Calculations on randomly located silicon vacancy defects (V_Si) in WSi2 (tungsten disilicide) in I4/mmm (concentration 5% on the silicon sublattice, 3.2 per 100 sites overall) with GGA-PBEsol yield a typical distance from W to the nearest W of 3.15 Å, a typical distance from W to the nearest Si of 2.58 Å and a typical distance from Si to the nearest Si of 2.59 Å.